formula & case & method & remark & result \\
\hline
amorphous InGaZnO4 cooled from the melt at 3 K/ps & O atom (bonded to 1 In, 1 Ga and 1 Zn; 3.06 Å from the defect) at interstitial H (charge -1; as a hydroxyl; nearest metals Zn at 2.3 Å, Ga at 2.3 Å, In at 2.5 Å, Ga at 2.8 Å and In at 2.8 Å) & HSE06 on r2SCAN geometries & such values missed their lab check; a learned potential made the glass; it may ionize in a larger cell; metals trap two of the electrons, and in HSE06 such forms are almost never as stable as charge +1 & quadrupole coupling C_Q of ¹⁷O 5.64 MHz \\
amorphous In-Ga-Zn oxide (In:Ga:Zn = 2:2:1) & O atom (bonded to 1 In, 1 Ga and 1 Zn at 1.84 to 2.20 Å), defect-free, quenched sample 7 & LAK on r2SCAN geometries & such values missed their lab check; a learned potential made the glass & quadrupole coupling C_Q of ¹⁷O -2.99 MHz \\
amorphous indium gallium zinc oxide with an atomic ratio of In:Ga:Zn = 2:1:2 & O atom (bonded to 2 In, 1 Ga and 1 Zn; 3.21 Å from the defect) at interstitial H (charge -1; as H on metal; nearest metals In at 1.9 Å, In at 2.0 Å, Zn at 3.1 Å, Zn at 3.3 Å and Zn at 3.5 Å) & r²SCAN & such values missed their lab check; a learned potential made the glass; usually not the lowest form at this charge; includes a lasting rearrangement of the glass & quadrupole coupling C_Q of ¹⁷O -1.78 MHz; field-gradient asymmetry η 0.61 \\
amorphous indium gallium zinc oxide with an atomic ratio of In:Ga:Zn = 2:1:3 & O atom (bonded to 1 In and 3 Zn; 3.35 Å from the defect) at interstitial H (charge +1; as a hydroxyl; nearest metals In at 2.3 Å, Zn at 2.5 Å, In at 2.6 Å, Zn at 3.0 Å and In at 3.1 Å) & r²SCAN & such values missed their lab check; a learned potential made the glass & quadrupole coupling C_Q of ¹⁷O -2.27 MHz; field-gradient asymmetry η 0.89 \\
amorphous In-Zn-O with In:Zn = 1:3 & O atom (bonded to 1 In and 3 Zn at 1.92 to 2.24 Å), defect-free quenched configuration #3 & r2SCAN with semicore states & such values missed their lab check; a learned potential made the glass & quadrupole coupling C_Q of ¹⁷O 2.59 MHz \\
amorphous In-Ga-Zn oxide (In:Ga:Zn = 2:1:1) & O atom (bonded to 3 In and 1 Zn at 1.97 to 2.26 Å), defect-free, quenched sample 2 & HSE06 on r2SCAN geometries & such values missed their lab check; a learned potential made the glass & quadrupole coupling C_Q of ¹⁷O -1.31 MHz \\
amorphous indium gallium zinc oxide with an atomic ratio of In:Ga:Zn = 10:1:1 & O atom (bonded to 4 In; to 3 In without the defect; 2.70 Å from the defect) at interstitial H (charge -1; as H on metal; nearest metals In at 1.8 Å, In at 2.7 Å, In at 2.7 Å, In at 3.1 Å and In at 3.1 Å) & HSE06 on r2SCAN geometries & such values missed their lab check; a learned potential made the glass; usually not the lowest form at this charge & quadrupole coupling C_Q of ¹⁷O -3.41 MHz \\
amorphous indium gallium zinc oxide with an atomic ratio of In:Ga:Zn = 1:3:6 & O atom (bonded to 1 Ga and 2 Zn; 2.89 Å from the defect) at an O vacancy holding one H (charge -1; as H on metal; the missing O was bonded to 1 Ga and 3 Zn; nearest metals Ga at 1.8 Å, Zn at 1.9 Å, Zn at 2.2 Å, Zn at 2.6 Å and Zn at 3.3 Å) & HSE06 on r2SCAN geometries & such values missed their lab check; a learned potential made the glass; metals trap two of the electrons, and in HSE06 such forms are almost never as stable as charge +1 & quadrupole coupling C_Q of ¹⁷O 5.79 MHz \\
amorphous In-Zn-O with In:Zn = 5:1 & O atom (bonded to 2 In and 2 Zn; 3.16 Å from the defect) at an O vacancy holding one H (charge -1; as H on metal; the missing O was bonded to 3 In; nearest metals In at 1.9 Å, In at 2.0 Å, In at 2.4 Å, In at 2.7 Å and Zn at 4.0 Å) & HSE06 on r2SCAN geometries & such values missed their lab check; a learned potential made the glass; the structure isn't a minimum in HSE06; it may ionize in a larger cell; metals trap two of the electrons, and in HSE06 such forms are almost never as stable as charge +1 & quadrupole coupling C_Q of ¹⁷O -2.50 MHz \\
amorphous In-Ga-Zn oxide (In:Ga:Zn = 1:2:1) & O atom (bonded to 1 In, 2 Ga and 1 Zn; 3.96 Å from the defect) at an O vacancy holding one H (charge +1; as H on metal; the missing O was bonded to 1 In and 2 Ga; nearest metals Ga at 1.9 Å, In at 2.0 Å, Ga at 2.9 Å, In at 3.1 Å and Zn at 3.3 Å) & LAK on r2SCAN geometries & such values missed their lab check; a learned potential made the glass; includes a lasting rearrangement of the glass & quadrupole coupling C_Q of ¹⁷O 4.12 MHz \\
amorphous-phase Ga2O3 & O atom (of a hydroxyl; neighbours Ga at 1.86 Å (which has 4 O), Ga at 1.96 Å (5 O); H at 0.994 Å; 0.99 Å from the defect) at interstitial H (charge +1; as a hydroxyl; nearest metals Ga at 2.4 Å, Ga at 2.5 Å, Ga at 2.6 Å, Ga at 2.7 Å and Ga at 3.2 Å) & r²SCAN & such values missed their lab check; a learned potential made the glass & quadrupole coupling C_Q of ¹⁷O 6.27 MHz; field-gradient asymmetry η 0.64 \\
amorphous Ga-Zn oxide (Ga:Zn = 5:1) & O atom (bonded to 4 Ga; 3.57 Å from the defect) at an O vacancy (charge +2; the missing O was bonded to 2 Ga and 2 Zn; nearest metals Ga at 2.2 Å, Ga at 2.4 Å, Zn at 2.5 Å, Zn at 2.7 Å and Ga at 3.0 Å) & LAK on r2SCAN geometries & such values missed their lab check; a learned potential made the glass; includes a lasting rearrangement of the glass; the sign means little, as η is near 1 & quadrupole coupling C_Q of ¹⁷O -2.26 MHz \\
amorphous indium gallium zinc oxide with an atomic ratio of In:Ga:Zn = 4:2:3 & O atom (bonded to 2 In and 1 Zn at 1.90 to 2.10 Å), defect-free quenched configuration #6 & r2SCAN with semicore states & such values missed their lab check; a learned potential made the glass & quadrupole coupling C_Q of ¹⁷O 6.04 MHz \\
amorphous In-Ga oxide (In:Ga = 1:1) & O atom (bonded to 2 In and 2 Ga; 3.48 Å from the defect) at interstitial H (charge -1; as a hydroxyl; nearest metals Ga at 2.5 Å, In at 2.6 Å, Ga at 2.8 Å, In at 3.2 Å and In at 3.3 Å) & r²SCAN & such values missed their lab check; a learned potential made the glass; metals trap two of the electrons, and in HSE06 such forms are almost never as stable as charge +1 & quadrupole coupling C_Q of ¹⁷O 1.97 MHz; field-gradient asymmetry η 0.56 \\
amorphous indium gallium zinc oxide with an atomic ratio of In:Ga:Zn = 1:4:1 & O atom (bonded to 2 Ga and 1 Zn at 1.82 to 2.01 Å), defect-free quenched configuration #2 & LAK on r2SCAN geometries & such values missed their lab check; a learned potential made the glass & quadrupole coupling C_Q of ¹⁷O 4.68 MHz \\
amorphous indium gallium zinc oxide with an atomic ratio of In:Ga:Zn = 1:1:4 & O atom (bonded to 1 Ga and 2 Zn at 1.82 to 2.08 Å), defect-free quenched configuration #1 & r²SCAN & such values missed their lab check; a learned potential made the glass & quadrupole coupling C_Q of ¹⁷O 3.51 MHz; field-gradient asymmetry η 0.65 \\
amorphous indium gallium zinc oxide with an atomic ratio of In:Ga:Zn = 5:1:6 & O atom (bonded to 1 In, 2 Ga and 1 Zn; 3.00 Å from the defect) at interstitial H (charge -1; as H on metal; nearest metals Ga at 1.6 Å, Ga at 2.4 Å, Zn at 2.4 Å, Zn at 2.9 Å and In at 3.2 Å) & LAK on r2SCAN geometries & such values missed their lab check; a learned potential made the glass; usually not the lowest form at this charge & quadrupole coupling C_Q of ¹⁷O 2.50 MHz \\
amorphous indium gallium zinc oxide with an atomic ratio of In:Ga:Zn = 3:1:2 & O atom (bonded to 4 In; 3.84 Å from the defect) at interstitial H (charge -1; as H on metal; nearest metals Zn at 1.6 Å, Zn at 1.7 Å, Ga at 3.1 Å, In at 3.3 Å and In at 3.3 Å) & HSE06 on r2SCAN geometries & such values missed their lab check; a learned potential made the glass; usually not the lowest form at this charge; the sign means little, as η is near 1 & quadrupole coupling C_Q of ¹⁷O 2.17 MHz \\
amorphous Ga-Zn oxide (Ga:Zn = 2:1) & O atom (bonded to 2 Ga and 1 Zn at 1.83 to 2.00 Å), defect-free, quenched sample 1 & LAK on r2SCAN geometries & such values missed their lab check; a learned potential made the glass & quadrupole coupling C_Q of ¹⁷O 5.23 MHz \\
amorphous In-Ga-O with In:Ga = 2:1 & O atom (bonded to 2 In and 1 Ga; 3.78 Å from the defect) at an O vacancy (charge 0; the missing O was bonded to 2 In and 1 Ga; nearest metals In at 1.5 Å, In at 1.8 Å, Ga at 1.9 Å, Ga at 3.5 Å and In at 3.6 Å) & HSE06 on r2SCAN geometries & such values missed their lab check; a learned potential made the glass & quadrupole coupling C_Q of ¹⁷O 5.84 MHz \\
amorphous In-Ga-O with In:Ga = 1:5 & O atom (bonded to 2 In and 2 Ga; 3.34 Å from the defect) at interstitial H (charge -1; as a hydroxyl; nearest metals Ga at 2.5 Å, In at 2.5 Å, Ga at 2.5 Å, Ga at 2.8 Å and In at 2.9 Å) & HSE06 on r2SCAN geometries & such values missed their lab check; a learned potential made the glass; metals trap two of the electrons, and in HSE06 such forms are almost never as stable as charge +1 & quadrupole coupling C_Q of ¹⁷O -4.54 MHz \\
amorphous indium gallium zinc oxide with an atomic ratio of In:Ga:Zn = 5:1:3 & O atom (bonded to 1 In and 2 Ga; 2.63 Å from the defect) at interstitial H (charge -1; as H on metal; nearest metals Zn at 1.7 Å, Ga at 1.7 Å, Zn at 2.8 Å, Zn at 2.9 Å and Ga at 3.1 Å) & HSE06 on r2SCAN geometries & such values missed their lab check; a learned potential made the glass; usually not the lowest form at this charge; includes a lasting rearrangement of the glass & quadrupole coupling C_Q of ¹⁷O 4.97 MHz \\
amorphous indium gallium zinc oxide with an atomic ratio of In:Ga:Zn = 4:1:1 & O atom (bonded to 2 In and 2 Zn; 3.39 Å from the defect) at interstitial H (charge -1; as H on metal; nearest metals Zn at 1.7 Å, In at 2.1 Å, Ga at 2.2 Å, In at 3.2 Å and In at 3.7 Å) & LAK on r2SCAN geometries & such values missed their lab check; a learned potential made the glass; usually not the lowest form at this charge; includes a lasting rearrangement of the glass & quadrupole coupling C_Q of ¹⁷O -1.17 MHz \\
amorphous indium gallium zinc oxide with an atomic ratio of In:Ga:Zn = 1:3:2 & O atom (bonded to 1 In and 2 Ga; 2.48 Å from the defect) at an O vacancy (charge +2; the missing O was bonded to 1 In, 1 Ga and 1 Zn; nearest metals In at 2.4 Å, Zn at 2.4 Å, Ga at 3.2 Å, Ga at 3.3 Å and In at 3.4 Å) & LAK on r2SCAN geometries & such values missed their lab check; a learned potential made the glass; includes a lasting rearrangement of the glass & quadrupole coupling C_Q of ¹⁷O 6.43 MHz \\
amorphous In-Ga oxide (In:Ga = 3:1) & O atom (bonded to 3 In at 2.05 to 2.22 Å), defect-free, quenched sample 4 & HSE06 on r2SCAN geometries & such values missed their lab check; a learned potential made the glass & quadrupole coupling C_Q of ¹⁷O 6.30 MHz \\
amorphous In-Zn-O with In:Zn = 2:1 & O atom (bonded to 2 In and 2 Zn; 3.77 Å from the defect) at interstitial H (charge -1; as a hydroxyl; nearest metals In at 2.3 Å, Zn at 2.3 Å, In at 2.4 Å, In at 2.5 Å and In at 2.9 Å) & HSE06 on r2SCAN geometries & such values missed their lab check; a learned potential made the glass; it may ionize in a larger cell; metals trap two of the electrons, and in HSE06 such forms are almost never as stable as charge +1; includes a lasting rearrangement of the glass & quadrupole coupling C_Q of ¹⁷O -2.74 MHz \\
amorphous In-Ga-Zn oxide (In:Ga:Zn = 1:1:2) & O atom (bonded to 1 In, 1 Ga and 2 Zn; 2.84 Å from the defect) at interstitial H (charge -1; as H on metal; nearest metals Zn at 1.7 Å, In at 1.9 Å, Zn at 2.3 Å, Zn at 2.9 Å and Ga at 3.1 Å) & HSE06 on r2SCAN geometries & such values missed their lab check; a learned potential made the glass; usually not the lowest form at this charge; includes a lasting rearrangement of the glass & quadrupole coupling C_Q of ¹⁷O 2.76 MHz \\